| Formula | Symmetry | Case | Theory | Result |
|---|---|---|---|---|
| Ga<sub>4</sub>As<sub>3</sub>Sb | Cm, monoclinic | +1% biaxial strain in the (001) plane | GFN1-xTB (tight binding) | strain energy E<sub>s</sub> 1.441 meV atom⁻¹; mean biaxial stress (tension positive) 0.882 GPa |
| D019 YAl3 | P63/mmc | -1.2% biaxial strain in the (0001) plane | PET-OMAD-S (machine-learned potential) | strain energy E<sub>s</sub> 2.008 meV atom⁻¹; mean biaxial stress (tension positive) -1.419 GPa |
| Sn<sub>7</sub>Si | P3m1, trigonal | -0.75% biaxial strain in the (0001) plane | DFT (PBEsol) | strain energy E<sub>s</sub> 1.215 meV atom⁻¹; mean biaxial stress (tension positive) -0.785 GPa |
| Ge<sub>2</sub>Sb<sub>2</sub>SeTe<sub>4</sub> | Cm, monoclinic | +1.6% biaxial strain in the (001) plane, other dimensions held | DFT (PBEsol) | strain energy E<sub>s</sub> 4.607 meV atom⁻¹; mean biaxial stress (tension positive) 1.645 GPa |
| BaHg2As2 | I4/mmm | -1.2% uniaxial strain along [110] | PET-OMAD-S (machine-learned potential) | strain energy E<sub>s</sub> 0.454 meV atom⁻¹; uniaxial stress (tension positive) -0.496 GPa |
| In6TeSSe4 | Cm, No. 8 | -1.2% biaxial strain parallel to (001) | PBE+D3(BJ) | strain energy E<sub>s</sub> 1.485 meV atom⁻¹; mean biaxial stress (tension positive) -0.765 GPa |
| SnGe<sub>2</sub>Se<sub>3</sub> | P-3m1, trigonal | -0.5% biaxial strain in the (0001) plane | DFT (PBE) | strain energy E<sub>s</sub> 0.402 meV atom⁻¹; mean biaxial stress (tension positive) -0.472 GPa |
| RhCo | P3m1, trigonal | -1.2% biaxial strain in the (0001) plane | MACE-MPA-0 (machine-learned potential) | strain energy E<sub>s</sub> 5.939 meV atom⁻¹; mean biaxial stress (tension positive) -6.330 GPa |
| BaAu<sub>2</sub>PbO<sub>4</sub> | C2/m, monoclinic | +0.75% biaxial strain in the (001) plane | MACE-MPA-0 (machine-learned potential) | strain energy E<sub>s</sub> 0.342 meV atom⁻¹; mean biaxial stress (tension positive) 0.316 GPa |
| CaZn2P2 | P-3m1 | -1% biaxial strain in the (0001) plane | PET-MAD-S 1.6 (machine-learned potential) | strain energy E<sub>s</sub> 1.935 meV atom⁻¹; mean biaxial stress (tension positive) -1.666 GPa |
| rutile (TiO<sub>2</sub>) | - | +1% biaxial strain in the (001) plane, other dimensions held | MACE-MPA-0 (machine-learned potential) | strain energy E<sub>s</sub> 2.673 meV atom⁻¹; mean biaxial stress (tension positive) 3.893 GPa |
| Hf<sub>2</sub>Ta<sub>5</sub>C<sub>7</sub> | I4/mmm, tetragonal | +3% uniaxial strain along [110] | SevenNet-0 (machine-learned potential) | strain energy E<sub>s</sub> 15.96 meV atom⁻¹; uniaxial stress (tension positive) 14.35 GPa |
| InAlS<sub>3</sub> | R3c, rhombohedral | +1.5% shear strain between [11-20] and [0001] | PET-OMAD-S (machine-learned potential) | strain energy E<sub>s</sub> 0.463 meV atom⁻¹; shear stress 0.511 GPa |
| SiC4 | R3m | -1% biaxial strain in the (0001) plane | GFN1-xTB (tight binding) | strain energy E<sub>s</sub> 3.598 meV atom⁻¹; mean biaxial stress (tension positive) -7.677 GPa |
| W<sub>4</sub>SeS<sub>7</sub> | R3m, rhombohedral | +0.5% biaxial strain in the (0001) plane | DFT-LDA | strain energy E<sub>s</sub> 0.769 meV atom⁻¹; mean biaxial stress (tension positive) 1.484 GPa |
| ScAlO<sub>3</sub> perovskite | Pnma, orthorhombic | +2.4% biaxial strain in the (001) plane | DFT (PBE) | strain energy E<sub>s</sub> 12.75 meV atom⁻¹; mean biaxial stress (tension positive) 8.927 GPa |
| SnGeO<sub>4</sub> | - | two-dimensional structure, -1.6% uniaxial strain along a shortest lattice vector | rigid-ion Morse (force field) | strain energy E<sub>s</sub> 3.291 meV atom⁻¹; σ<sub>2D</sub> (uniaxial, tensile positive) -2.420 N/m |
| TiCl<sub>4</sub> | P2/c, monoclinic | -0.8% biaxial strain in the (001) plane | rev-vdW-DF2 | strain energy E<sub>s</sub> 0.259 meV atom⁻¹; mean biaxial stress (tension positive) -0.225 GPa |
| GaAlN<sub>2</sub> | R-3m, rhombohedral | -2% biaxial strain in the (0001) plane | DFT (PBEsol) | strain energy E<sub>s</sub> 15.20 meV atom⁻¹; mean biaxial stress (tension positive) -14.09 GPa |
| Co<sub>3</sub>NiC<sub>2</sub> | Pm, monoclinic | -1.2% biaxial strain in the (001) plane | SevenNet-0 (machine-learned potential) | strain energy E<sub>s</sub> 1.768 meV atom⁻¹; mean biaxial stress (tension positive) -2.529 GPa |
| wolframite-type ScNbO<sub>4</sub> | P2/c, monoclinic | -2% biaxial strain in the (001) plane | DFT (r2SCAN) | strain energy E<sub>s</sub> 9.868 meV atom⁻¹; mean biaxial stress (tension positive) -6.534 GPa |
| KCuH<sub>3</sub> | I4/mcm, tetragonal | -2.4% uniaxial strain along [110] | PET-OMat-S+D3(BJ) (machine-learned potential) | strain energy E<sub>s</sub> 0.359 meV atom⁻¹; uniaxial stress (tension positive) -0.417 GPa |
| CuAu-I GaAlAs<sub>2</sub> | - | -1% uniaxial strain along [001] | PBE+D3(BJ) | strain energy E<sub>s</sub> 0.522 meV atom⁻¹; uniaxial stress (tension positive) -0.731 GPa |
| antiperovskite Fe<sub>3</sub>RhN | Pm-3m, cubic | +1% biaxial strain in the (001) plane | MACE-MPA-0 (machine-learned potential) | strain energy E<sub>s</sub> 1.727 meV atom⁻¹; mean biaxial stress (tension positive) 2.379 GPa |